r2SCAN, with independent particles run on Mn2NbB4 in No. 71 finished: film extinction coefficient at 365 nm = 2.27, film RI at 365 nm = 2.73
r2SCANh, of the electrons alone, at long wavelengths run on N-niobia finished: optical birefringence = 0.108, n = 2.143 [observed: Nb2O5 (B, C2/c): refractive index = 2.64 (at 632.8 nm)]
PBEsol run on Pd7Te in No. 225 finished: volume = 15.3 Å3/atom
r2SCAN run on GaVRu2 in No. 225 finished: magnetic moment = 0.00 μB/atom